Computed values

Compound  Symmetry  System  Functional  Remark  Result
RbKPdCl4  Pmmm  -  PET-MAD-S 1.6 (machine-learned potential)  -  compression modulus 16 GPa
tetragonal LaLu2In3  P4/mmm, tetragonal  -  r2SCAN meta-GGA  -  V/N 27 A^3/atom
cubic Mg6NPAs2  Fm-3m, cubic  -  GAM  -  compression modulus 62 GPa
Cd5S2Se3  R-3m  -  HSE06 hybrid DFT  -  E_form -0.6 eV atom⁻¹
CuAu-ordered Ga0.5Al0.5N  -  under 8 GPa  GGA-PBEsol  -  volume change -3.717 %
tetragonal In2Al2N3As  P-4m2, tetragonal  -  GGA-PBEsol  -  E_form -0.5 eV atom⁻¹
tetragonal B2NP  P-4m2, tetragonal  -  GGA-PBEsol  -  E_form -0.5 eV atom⁻¹
rhombohedral Mg4CuAg2  R-3m, rhombohedral  -  r2SCAN meta-GGA  -  density of states N(E) averaged over approximately E_F ± 0.2 eV 0.289 states/eV per atom
tetragonal Cs2MgI2Cl2  I4/mmm, tetragonal  -2.25% strain along [100], no Poisson relaxation  r2SCAN+D3(BJ)-ATM  -  ε(0) 8
tetragonal SnZr3  I4/mmm, tetragonal  -  HISS  without LO-TO splitting  top zone-centre optical mode 219 1/cm
tetragonal CsRbLi2Te2  P4mm, tetragonal  same cell size and shape as CsRbLi2Se2  PBE0  -  calculated direct band gap 3.601 eV
AuAg  Pmmn  -  GGA-PBEsol  -  intrinsic resistivity at 300 K 3 μΩ cm
tetragonal Mg2CdZnS4  I-42m, tetragonal  -  GGA-PBEsol  -  E_form -1.1 eV atom⁻¹
monoclinic Sr4GeTeI2  P2/m, monoclinic  -  PET-OMAD-S (machine-learned potential)  without LO-TO splitting  top zone-centre optical mode 159 1/cm
tetragonal Co3CuAl2  P4mm, tetragonal  -3% biaxial strain parallel to (001)  GGA-PBEsol  without LO-TO splitting  top zone-centre optical mode 350 1/cm
orthorhombic SmNi2P2  Fmmm, orthorhombic  +3% biaxial strain parallel to (001)  GGA-PBEsol  -  longest center-to-vertex distance in the Ni coordination polyhedron 2.285 Å; lattice strain perpendicular to the (001) planes -2.429 %
rhombohedral SrMgS2O8  R-3, rhombohedral  -  vdW-DF3-opt1  doubtful  m_h* (harmonic average over directions) 3.096 mₑ
Ta4CN3  Pm  -  GGA-PBEsol  -  V/N 12 A^3/atom
hexagonal NiGe  P63/mmc, hexagonal  same cell size and shape as NiSn  MS2  -  calculated energy band gap 0.0 eV
TiCuZnCd  Pmmm  -  GGA-PBEsol  -  density of states N(E) averaged over approximately E_F ± 0.2 eV 0.782 states/eV per atom; arithmetic mean of the Voigt and Reuss shear moduli 40.15 GPa; VRH Young's modulus 107.9 GPa; ν_H 0.344; v_L (polycrystal) 4.639 km s⁻¹; transverse wave speed c_T in a polycrystalline solid 2.265 km s⁻¹
Sc2SbTe  R-3m  -  GGA-PBEsol  -  orientationally averaged ρλ figure of merit 16.09 10⁻¹⁶ Ω m²; ρ_0λ within the basal plane 15.69 10⁻¹⁶ Ω m²; ρλ figure of merit for c-axis transport 16.98 10⁻¹⁶ Ω m²; ν_H 0.266; v_L (polycrystal) 4.592 km s⁻¹; transverse wave speed c_T in a polycrystalline solid 2.592 km s⁻¹
cubic Cu3Ge  Pm-3m, cubic  -  SCAN+rVV10  -  V/N 12 A^3/atom
tetragonal Ta2Cu2In  I4/mmm, tetragonal  -  r2SCAN meta-GGA  -  ρλ figure of merit for c-axis transport 11.32 10⁻¹⁶ Ω m²
rhombohedral YTaN2  R-3m, rhombohedral  -  optB88-vdW  -  density of states N(E) averaged over approximately E_F ± 0.2 eV 0.349 states/eV per atom; average Fermi velocity 6.170 10⁵ m/s
trigonal Mg2Al2S3Te2  P-3m1, trigonal  under 1.5 GPa  r2SCAN+D3(BJ)  -  wavenumber of the lowest-lying optical phonon at the Brillouin zone centre (negative if imaginary) 35.75 1/cm
tetragonal InGa2AlP4  P-42m, tetragonal  -  HSE06 hybrid DFT  -  calculated energy band gap 2.2 eV
triclinic KSnSeS2  P1, triclinic  -  rev-vdW-DF2  -  calculated energy band gap 1.3 eV
tetragonal MgBe4SSe4  I-4m2, tetragonal  -  HSE06 hybrid DFT  -  E_form -1.0 eV atom⁻¹
tetragonal Cs2MoOBr5  I4mm, tetragonal  +3% biaxial strain parallel to (001)  r2SCAN meta-GGA  without LO-TO splitting  top zone-centre optical mode 982 1/cm
BaRuCdH6  Cm  -  GGA-PBEsol  -  effective mass of electrons 1.00 mₑ
hexagonal InGaBP3  P63mc, hexagonal  -  GGA-PBEsol  -  elastic constant C44 39.21 GPa; ν_H 0.284; empirically estimated Vickers hardness 6.534 GPa; v_L (polycrystal) 5.798 km s⁻¹; transverse wave speed c_T in a polycrystalline solid 3.185 km s⁻¹; elastic Debye temperature θ_D 398.2 K
tetragonal LiSr2AuO4  P4/mmm, tetragonal  -  HSE06 hybrid DFT  doubtful  effective mass of electrons 0.35 mₑ